DFT results

We ran LC-ωPBE-D3(BJ)/SMD//B3LYP-D4 on the reaction of aqueous OH⁻ with SiH(SiH3)2-Cl (a cluster model of Si after halogen etching) that breaks the Si-Cl bond (adduct-free direct pathway, 1 M etchant, 3 added explicit waters) (remark: this method missed its lab check) and found that its ΔGRC relative to isolated reactants (T = 25 °C) is 41.1 kJ/mol and its Gibbs energy ΔG of the post-reactive complex relative to the reactants at infinite separation (25 °C) is -70.4 kJ/mol.
When the reaction H* + H* → H2(g) (recombinative desorption) at neighbouring atoms of two dimers in one row (Si-H and Si-H) on otherwise clean Si(001)-2×1 with an in-plane strain of +3.0% (surface supercell of 2.51 nm²) is calculated with HSE06-D3(BJ)//r2SCAN+rVV10 (remark: r2SCAN+rVV10 missed its lab check on barriers; a bare dimer is flat rather than buckled in some state; on this stretched face a flat dimer may be lower), the barrier height is 2.23 eV and the energy barrier of the reverse surface reaction, from adsorbed products is 0.25 eV.
We ran r2SCAN+rVV10 on rescaled r2SCAN geometries on S at an interstitial site in RuSi (Pm-3m) (p(H2S) = p(H2) = 1 bar, assuming no compound formation) (remark: not checked against measurements; the small cell strains the interstitial, raising its energy) and found that its log₁₀ ceq (dissolved S atoms per host atom, T = 100 °C) is -94.1, its log₁₀ ceq (dissolved S atoms per host atom, T = 400 °C) is -53.1 and its log₁₀ ceq (dissolved S atoms per host atom, T = 800 °C) is -34.0.
When Ir at an interstitial site in zinc-blende GaAs (total magnetic moment 1 μB for q = +2 and 2 μB for q = +1) is calculated with HISS (remark: the spin is unsure; from an extrapolated curve; such barriers missed their lab check, and real ones can be far lower), the hole capture barrier Eb (classical, CCD, initial charge state q = +1) is 0.00 eV.